Formula, Space group, Case, Functional, Remark, Work function [eV]
(010) Cu4ZnAl surface, C2/m, 5.2 Å film, DFT-PBEsol, -, 4.42
Co2N, Pnnm, "(100) surface, 6.3 Å film", DFT-PBEsol, -, 4.61
(110) TaRhCuGa surface, F-43m, 4.3 Å film, optB88-vdW, -, 4.69
(110) Mo2IrCo surface, P4/mmm, 7.6 Å film, hybrid DFT (HSE06), -, 4.56
(100) Au7CuAl2 surface, I4/mmm, 6.2 Å film, hybrid DFT (HSE06), -, 4.56
InAu2Sb, P4/mmm, "(110) surface, 8.4 Å film", HISS, doubtful, 4.30
(100) MgNiIn surface, Pnma, 17.0 Å film, DFT-PBEsol, -, 4.08
ZrTaC, -, "(110) film, about 9 Å thick (on the ordered crystal's own axes), with Si for the outermost C", DFT-PBEsol, -, 3.87
(100) CaIr2SiGe surface, P4/nmm, 8.3 Å film, r2SCAN-L, -, 4.06
(10-11) Mg4YCu2 surface, R-3m, 4.1 Å film, DFT (r2SCAN), -, 3.48
(001) V2Mo2C3 surface, C2/m, 15.2 Å film, DFT (r2SCAN), -, 3.60
(100) ScGeO surface, P4/nmm, 5.5 Å film, hybrid DFT (HSE06), doubtful, 3.04